Calculated properties

At the r2SCAN meta-GGA level, HfSr2O4 [Pbam] shows a net spin moment of 0.00 μ_B/atom.

At the r²SCAN+rVV10 level, Al4Ti8CN3 [P-3m1] shows a net spin moment of 0.00 μ_B/atom.

According to r²SCAN+rVV10, LiGe3SbSe5 [R3m] has a net spin moment of 0.00 μ_B/atom.

According to r2SCAN meta-GGA, double perovskite TaInSr2O6 has a net spin moment of 0.00 μ_B/atom.

According to r2SCAN meta-GGA, ordered Ga0.25Al1.75O3 [R-3] has a net spin moment of 0.00 μ_B/atom.

According to r²SCANh, Na2ZnSiO4 [Pc] has a net spin moment of 0.00 μ_B/atom.

At the r2SCAN meta-GGA level, CrB-type PdZr shows a net spin moment of 0.00 μ_B/atom.

According to r²SCAN0, pyrochlore Hf2Y2O7 [Fd-3m] has a net spin moment of 0.00 μ_B/atom.

At the r2SCAN meta-GGA level, Cu2PS4 [I-42m] shows a net spin moment of 0.12 μ_B/atom.

At the HSEsol level, CdBe4Te5 [I-4m2] shows a net spin moment of 0.00 μ_B/atom.

At the r²SCAN+rVV10 level, Cd2GeSe4 [I-4] shows a net spin moment of 0.00 μ_B/atom.

At the r²SCAN+U level, TiFe3Bi3BaO12 [R3] shows a net spin moment of 0.00 μ_B/atom.